DFT results

Task: estimate the r2SCAN+rVV10 result for the band of the O-H stretch of OH bonded to Mo (one mode per cell) at the reacting site after the step O-MoCl3(OH)* + H2O → O-MoCl2(OH)2* + HCl (earlier: MoCl5 binds at O-H and loses Cl as HCl, then H2O replaces the grafted group's Cl with OH, releasing HCl) on low-cristobalite SiO$_2$(101) (single-silanol coverage: 4.9 nm⁻²) (cell area 1.6 nm²) (remark: the product may have lower forms).
Answer: mean internuclear distance r of the bonds taking part in the stretch 0.969 Å and k$_∥$ (Cartesian, interatomic, along the bond) 46.8 eV/Å²